LAK predicts that Cr3Si-type SnMo3 has a volume of 17.2 Å³ per atom. r2SCAN0 gives ZnAgCuGeS4 in I-4, #82 a volume of 20.0 Å³ per atom. PBEsol gives RbNS3 in R3m a volume of 24.4 Å³ per atom. r2SCAN predicts that FeCrV4 in P4/mmm, #123 (-1% biaxial strain in the (001) plane) has a volume of 12.1 Å³ per atom. HSE06 gives ScYCS in R3m, #160 a volume of 17.0 Å³ per atom. HSE06 predicts that MoTi2Nb3 in Amm2, #38 has a volume of 17.1 Å³ per atom. PBEsol predicts that Al6RhNi3Nb2 in I4mm, #107 has a volume of 13.5 Å³ per atom. rVV10 predicts that Al4Se3S in Cm has a volume of 24.8 Å³ per atom. HSE06 gives Sn2Ge3C in P3m1 a volume of 22.3 Å³ per atom. MACE-MPA-0 (machine-learned potential) gives Pb4SnSeTe4 in C2/m, #12 (-1% uniaxial strain along [001]) a volume of 33.7 Å³ per atom. BEEF-vdW gives ZrS2Br2 in C2/m, #12 (+2% biaxial strain in the (001) plane) a volume of 29.8 Å³ per atom. PBEsol+D3(BJ) predicts that ZnMgSi2As4 in Pc, #7 has a volume of 22.2 Å³ per atom.